Simulation summary

We ran r2SCAN+rVV10 shifted to the HSE06 gap on KTl2AuO2 (Pnnm, no. 58) and found that its computed onset above band gap is 0.39 eV, its onset of direct absorption at 10 per μm is 2.75 eV, its direct absorption at 589 nm is 2.6 per μm and its efficiency of an ideal solar cell 0.5 μm thick by direct absorption is 18.7 %.
We ran DFT-r2SCAN on Sc6Ni2As (Immm, no. 71) and found that its mean Bader charge (Sc) is 1.12 e, its mean Bader charge (Ni) is -2.28 e and its mean Bader charge (As) is -2.17 e.
When Ca2Pt2Sn (Immm, no. 71) is calculated with DFT-r2SCAN, the states at the Fermi level per eV per atom of its element (Ca 3d) is 0.25, the states at the Fermi level per eV per atom of its element (Pt 5d) is 0.29, the states at the Fermi level per eV per atom of its element (Sn 5s) is 0.036 and the states at the Fermi level per eV per atom of its element (Sn 5p) is 0.96.
We ran r2SCAN+U+rVV10 on Fr2MoCl6 (Fm-3m, no. 225) and found that its effective density of valence states at 300 K is 3.1e+20 per cm³, its distance to the next valence band of its spin is 0.03 eV and its distance to the valence top of the other spin is 0.67 eV.